Simulation summary

Ti-Al-Sn compound Ti<sub>4</sub>AlSn (C2/m); DFT-PBEsol; formation energy per atom -0.32 eV/atom
W-Mn-Cr-Al compound WMnCrAl (F-43m); DFT-PBEsol; elastic modulus C<sub>12</sub> 176.7 GPa; elastic modulus C<sub>44</sub> 144.1 GPa; largest atomic spin magnetic moment 1.217 μ_B; Poisson's ratio (Hill) 0.284; speed of sound (longitudinal, polycrystalline) 6.203 km s⁻¹; polycrystalline shear wave velocity 3.406 km s⁻¹